optB88-vdW on rev-vdW-DF2 geometries run on uncoated RuAl(110) substrate, ordered monolayer of the thiol C4H10S (R-SH → RS* + ½ H2, R = butyl), surface density 3.99 molecules per nm², 1 in each cell (remark: this kind of calculation missed its lab check; r2SCAN+rVV10's magnetism here may be an artefact; such changes were mostly too negative; noisy by about 0.05 eV) finished: ΔΦ = -1.20 eV
r2SCAN+rVV10 on rev-vdW-DF2 geometries run on pristine (111) facet of Ir, ordered monolayer of the phosphonic acid C11H23O3P (R-PO(OH)2 → RPO3H* + ½ H2, R = undec-10-enyl), surface density 4.49 molecules per nm², 2 in each cell (remark: this kind of calculation missed its lab check; such changes were mostly too negative) finished: ΔΦ = -2.33 eV
rev-vdW-DF2 run on bare rutile TiO2(110), ordered monolayer of the carboxylic acid C3H6O2 (R-COOH → RCOO* + H*, R = ethyl, H* on a surface anion), 2.61 molecules per nm², 1 per cell (remark: this kind of calculation missed its lab check; sensitive to the slab's thickness; such changes were mostly too negative) finished: ΔΦ (vacuum level shift, no band bending) = -1.64 eV
rev-vdW-DF2 run on bare Al(111), ordered monolayer of the alkyne C20H38 (R-C≡CH → RCC* + ½ H2, R = octadecyl), 4.15 molecules per nm², 2 per cell (remark: this kind of calculation missed its lab check; such changes were mostly too negative; a thicker slab binds a little more weakly) finished: ΔΦ = -1.04 eV
rev-vdW-DF2 run on pristine (111) facet of Pt, ordered monolayer of the phosphonic acid C10H6F17O3P (R-PO(OH)2 → RPO3H* + ½ H2, R = 1H,1H,2H,2H-perfluorodecyl), surface density 3.75 molecules per nm², 1 in each cell (remark: this kind of calculation missed its lab check; such changes were mostly too negative) finished: ΔΦ = 0.01 eV
rev-vdW-DF2 run on bare Ag(111), ordered monolayer of the carboxylic acid C12H22O2 (R-COOH → RCOO* + ½ H2, R = undec-10-enyl), 3.97 molecules per nm², 2 per cell (remark: this kind of calculation missed its lab check; such changes were mostly too negative) finished: ΔΦ = 0.15 eV
optB88-vdW on rev-vdW-DF2 geometries run on bare Cu(110), ordered monolayer of the thiol C6H6S (R-SH → RS* + ½ H2, R = phenyl), 3.19 molecules per nm², 2 per cell (remark: this kind of calculation missed its lab check; without the metal adatoms that real thiolates bind; such changes were mostly too negative; noisy by about 0.05 eV; a thicker slab binds a little more weakly; a ring has leant over, and binds through its carbons) finished: ΔΦ = -0.57 eV
BEEF-vdW on rev-vdW-DF2 geometries run on bare AlN(10-10), ordered monolayer of the sulfonic acid C12H26O3S (R-SO3H → RSO3* + H*, R = dodecyl, H* on a surface anion), 3.24 molecules per nm², 1 per cell (remark: this kind of calculation missed its lab check; such changes were mostly too negative) finished: ΔΦ (vacuum level shift, no band bending) = -0.60 eV
r2SCAN+rVV10 on rev-vdW-DF2 geometries run on uncoated MgO(100) substrate, ordered monolayer of the amine C12H27N (R-NH2 → RNH2*, R = dodecyl), surface density 4.55 molecules per nm², 2 in each cell (remark: this kind of calculation missed its lab check; such changes were mostly too negative) finished: ΔΦ (vacuum level shift, no band bending) = -1.49 eV
optB88-vdW on rev-vdW-DF2 geometries run on bare rutile GeO₂(110), ordered monolayer of the carboxylic acid C7H6O2 (R-COOH → RCOO* + H*, R = phenyl, H* on a surface anion), surface density 2.8 molecules per nm², 1 in each cell (remark: this kind of calculation missed its lab check; sensitive to the slab's thickness; such changes were mostly too negative) finished: ΔΦ (vacuum level shift, no band bending) = -3.05 eV
BEEF-vdW on rev-vdW-DF2 geometries run on pristine (110) facet of Nb, ordered monolayer of the carboxylic acid C19H38O2 (R-COOH → RCOO* + ½ H2, R = octadecyl), surface density 3.72 molecules per nm², 2 in each cell (remark: this kind of calculation missed its lab check; such changes were mostly too negative; a carboxylate has bent over, and binds through its carbon too) finished: ΔΦ = -0.90 eV
r2SCAN+rVV10 on rev-vdW-DF2 geometries run on bare rutile SnO₂(110), ordered monolayer of the thiol C12H23F3S (R-SH → RS* + H*, R = 12,12,12-trifluorododecyl, H* on a surface anion), surface density 3.11 molecules per nm², 2 in each cell (remark: this kind of calculation missed its lab check; sensitive to the slab's thickness; such changes were mostly too negative) finished: ΔΦ (vacuum level shift, no band bending) = -0.31 eV
optB88-vdW on rev-vdW-DF2 geometries run on uncoated GaN(101̄0) substrate, ordered monolayer of the carboxylic acid C19H38O2 (R-COOH → RCOO* + H*, R = octadecyl, H* on a surface anion), surface density 4.06 molecules per nm², 2 in each cell (remark: this kind of calculation missed its lab check; such changes were mostly too negative) finished: ΔΦ (vacuum level shift, no band bending) = -1.01 eV
r2SCAN+rVV10 on rev-vdW-DF2 geometries run on pristine (111) facet of Au, ordered monolayer of the alcohol C4H10O (R-OH → RO* + ½ H2, R = butyl), surface density 5.49 molecules per nm², 2 in each cell (remark: this kind of calculation missed its lab check; such changes were mostly too negative; without the herringbone reconstruction) finished: ΔΦ = -0.55 eV
BEEF-vdW on rev-vdW-DF2 geometries run on bare Ru(0001), ordered monolayer of the amine C10H6F17N (R-NH2 → RNH2*, R = 1H,1H,2H,2H-perfluorodecyl), 3.17 molecules per nm², 2 per cell (remark: this kind of calculation missed its lab check; such changes were mostly too negative) finished: ΔΦ = -1.30 eV
rev-vdW-DF2 run on bare θ-TaN(0001), Ta termination, ordered monolayer of the phosphonic acid C4H11O3P (R-PO(OH)2 → RPO3H* + ½ H2, R = butyl), surface density 3.36 molecules per nm², 1 in each cell (remark: this kind of calculation missed its lab check; such changes were mostly too negative; a packing that reacted further is lower, so the layer may not last) finished: ΔΦ = -2.94 eV